| Compound | Symmetry | System | Method | Mean electron mass by G0W0 [mₑ] |
|---|---|---|---|---|
| ottemannite Sn2S3 | Pnma | - | G0W0@r2SCAN, with spin-orbit coupling where it matters, averaged at 300 K, over all directions | 0.494 |
| orthorhombic Ag₂CdGeS₄ | Pna2₁ | - | G0W0@r2SCAN, with spin-orbit coupling where it matters, averaged at 300 K, over all directions | 0.181 |
| Ag2InGaSe4 | I-4 | - | G0W0@r2SCAN, with spin-orbit coupling where it matters, averaged at 300 K, over all directions | 0.111 |
| BaZr(BO3)2 | R-3c | - | G0W0@r2SCAN, with spin-orbit coupling where it matters, averaged at 300 K, over all directions | 1.377 |
| tetragonal ordered CuIn₀.₅Ga₀.₅Te₂ | I4̄ | start: r²SCAN, carriers: electrons | G0W0@r2SCAN, with spin-orbit coupling where it matters, averaged at 300 K, over all directions | 0.07 |